{"formula": "ordered Ta₀.₅Nb₀.₅Pd₃", "sg": "P-6m2", "case": "-1% biaxial strain in the (11-20) plane", "xc": "WC", "electronic density of states near the Fermi level (within about 0.2 eV) [states/eV per atom]": 0.537}
{"formula": "LuGaO₃", "sg": "Imma", "xc": "DFT-r2SCAN", "remark": "doubtful", "hole eff. mass (directional harmonic avg.) [mₑ]": 1.316}
{"formula": "Nb₂CrB₆", "sg": "P6/mmm", "xc": "DFT-PBEsol", "calculated density [g cm⁻³]": 6.470, "average distance from each atom to its closest neighbor [Å]": 1.949, "a [Å]": 5.280, "lattice parameter c [Å]": 3.218, "Nb-site bond length averaged over the 12 nearest neighbours [Å]": 2.395}
{"formula": "GeZrTi2O8", "sg": "P422", "xc": "DFT-PBEsol", "E_form [eV atom⁻¹]": -2.68}
{"formula": "LaYTa₂O₈", "sg": "C2", "case": "+1% biaxial strain in the (001) plane", "xc": "DFT-PBEsol", "volume per atom [Å³/atom]": 13.0}
{"formula": "C3S (Ca₃SiO₅)", "sg": "I4/mcm", "xc": "DFT (LDA)", "electron effective mass m* [mₑ]": 1.21}
{"formula": "Sr₂NiO₂Br₂", "sg": "I4/mmm", "case": "no spin", "xc": "rev-vdW-DF2", "a [Å]": 3.905, "lattice parameter c [Å]": 17.96, "calculated density [g cm⁻³]": 5.163, "average distance from each atom to its closest neighbor [Å]": 2.473}
{"formula": "In₂Al₅P₅Sb₂", "sg": "R3m", "case": "-3% uniaxial strain along [11-20]", "xc": "DFT-r2SCAN", "total energy per atom referenced to zero strain [meV atom⁻¹]": 7.610, "uniaxial stress σ (positive in tension) [GPa]": -3.365}
{"formula": "TiReSe₄", "sg": "P2/m", "case": "on the lattice of TiMnSe4", "xc": "vdW-DF", "electronic density of states near the Fermi level (within about 0.2 eV) [states/eV per atom]": 0.595}
{"formula": "CdI₃", "sg": "C2", "xc": "M06-SX", "theoretical direct gap Eg,dir [eV]": 3.257}
{"formula": "La₂CrAlO₆", "sg": "P4/mmm", "xc": "r²SCAN+rVV10", "remark": "not the ground state", "magnetic moment [μB/atom]": 0.30}
{"formula": "ScTi₅N₆", "sg": "C2/m", "case": "at 4 GPa", "xc": "DFT-r2SCAN", "electronic density of states near the Fermi level (within about 0.4 eV) [states/eV per atom]": 0.373}
{"formula": "ordered Ta₂In₀.₅Ga₀.₅", "sg": "C2/m", "xc": "r²SCAN-L", "theoretical band gap Eg [eV]": 0.00}
{"formula": "ZrCuAl", "sg": "Imma", "xc": "r²SCAN+rVV10", "magnetic moment [μB/atom]": 0.34}
{"formula": "Mg₇MnO₈", "sg": "P4/mmm", "case": "+1% uniaxial strain along [110]", "xc": "MACE-MPA-0+D3(BJ) (machine-learned potential)", "total energy per atom referenced to zero strain [meV atom⁻¹]": 0.781, "uniaxial stress σ (positive in tension) [GPa]": 2.566}
{"formula": "VZnGa₂", "sg": "I-4m2", "xc": "DFT-PBEsol", "remark": "without LO-TO splitting", "highest phonon wavenumber at q = 0 (without LO–TO splitting) [cm^-1]": 281}